Simulation summary

Q: What does revTPSS give for Si4GeC3 (space group P-43m) (remark: doubtful)?
A: The density of electronic states g(E) within roughly 0.4 eV on either side of the Fermi level is 0.106 states/eV per atom.

Task: estimate the r²SCAN result for ordered InSb0.5P0.5 (space group P-4m2).
Answer: volume per atom 30.2 Å3/atom

Task: estimate the GGA-PBE result for N_{O} (site 4 of 4) in WTiBi2O8 (space group C2) (6.25% N-doped).
Answer: total spin magnetic moment of the cell 1 μ_B

Task: estimate the PBE0@PBE result for a 2D sheet of ordered SnSe0.5S1.5 (space group P-3m1) (1-layer-thick film).
Answer: CBM depth below vacuum 4.68 eV

Task: estimate the GGA-PBEsol result for orthorhombic chromium monoboride (001) (film thickness 4.3 Å).
Answer: density of electronic states g(E) within roughly 0.2 eV on either side of the Fermi level 0.753 states/eV per atom, spin polarization near the Fermi level 16.93 % and highest spin magnetic moment among all atomic sites 1.018 μ_B

Task: estimate the PBE+D3(BJ) result for S_{N} in GaBNP (space group P-6m2) (substitution level 1/9).
Answer: cell parameter a 3.220 Å, lattice constant c 6.565 Å, ⟨d⟩ from the doped site to its 3 NNs 2.235 Å and ΔV_atom/V_atom -1.166 %

Q: What does r²SCAN give for neutral F_{i} in potassium hexafluorotitanate (space group P-3m1) (27-atom cell, μi = μi(pure element)) (remark: doubtful: it includes the strain energy of another functional's geometry)?
A: The defect formation energy is 1.00 eV.

Task: estimate the GGA-PBEsol result for Cu4Co (100) (space group C2/m) (film thickness 11.0 Å).
Answer: mean nearest-neighbour (NN) spacing 2.460 Å, height difference between the highest and lowest nuclei in the film 10.03 Å and minimum atomic pair distance r_min 2.443 Å